Computed values

1. Zr3Se4Te2 (C2/m): HSE06+D3(BJ) (remark: doubtful: it includes the strain energy of another functional's geometry) formation energy -1.35 eV/atom
2. ZrB₁₂ (Fm3̄m, No. 225): DFT-PBEsol formation energy -0.23 eV/atom
3. HfNbAg (P4/nmm): PET-OMat-S (machine-learned potential) formation energy -0.09 eV/atom
4. Pt₅PdB₄ (C2, No. 5): DFT-HSE06 formation energy -0.33 eV/atom
5. Ta3NbRu2 (Amm2): DFT (LDA) formation energy -0.25 eV/atom
6. ordered Hg₀.₇₅Zn₀.₂₅Te (R3m, No. 160): DFT-r2SCAN formation energy -0.27 eV/atom
7. Al₅Rh₄Nb (P4/mmm, No. 123): DFT-PBEsol formation energy -0.93 eV/atom
8. Ta₃Te₄ (P6₃/m, No. 176): DFT-HSE06 (remark: doubtful: it includes the strain energy of another functional's geometry) formation energy -0.42 eV/atom
9. ZrGeO₄ (I4₁/amd, No. 141): DFT-HSE06 formation energy -2.72 eV/atom
10. TiSi₃C₄ (P3m1, No. 156): DFT-PBEsol formation energy -0.20 eV/atom
11. Al₂In₂PAs₃ (P3m1, No. 156): MS-B86bl (remark: doubtful: it includes the strain energy of another functional's geometry) formation energy -0.37 eV/atom
12. Sn₂Hg₂Ag₄SeS₇ (P1, No. 1): DFT-r2SCAN formation energy -0.31 eV/atom
13. ZrTi2MoZn2 (Cmmm): DFT-PBEsol formation energy -0.18 eV/atom
14. Hg₃Zn₃Se₄Te₂ (Cm, No. 8): DFT-PBEsol formation energy -0.35 eV/atom
15. Ga₄V (Im3̄m, No. 229): MACE-MPA-0 (machine-learned potential) formation energy -0.12 eV/atom
16. NiCo₂Ir (P4/mmm, No. 123): PET-OMat-S (machine-learned potential) formation energy 0.03 eV/atom